Calculated properties

compound, space group, system, method, remark, result
Si, -, "fluorine interstitial complexed with a substitutional tin atom, charge 0, spin 1/2, about Cs symmetry, nucleus: Si with 4 Si at 2.33 to 2.36 Å, 5.44 Å from the atom with the most spin", DFT-HSE06, this charge is never the stable one; probably depends on the cell's size, atomic spin population (Voronoi partitioning) 0.017 electrons; s-projected spin magnetization within the atom's PAW sphere 0.004 electrons; atomic p spin population ρ_p (PAW sphere) 0.005 electrons
beta-SiC, -, "vacant carbon site complexed with nitrogen incorporated on the carbon sublattice, 3C polytype, charge 0, spin 1/2, about Cs symmetry, nucleus: Si with 4 C at 1.88 to 1.89 Å, 3.05 Å from the atom with the most spin, mean of 2 alike", DD-PBE0 on HSE06 geometries, -, atomic spin population (Voronoi partitioning) 0.008 electrons
monoclinic HfO2, "P2_1/c, no. 14", "carbon interstitial, charge +3, spin 1/2, about C1 symmetry, nucleus: Hf with 7 O at 2.01 to 2.33 Å, 4.52 Å from the atom with the most spin", DFT-HSE06, this charge is never the stable one, atomic spin population (Voronoi partitioning) 0.005 electrons; atomic p spin population ρ_p (PAW sphere) 0.001 electrons; d-orbital spin population in the atom's PAW sphere 0.005 electrons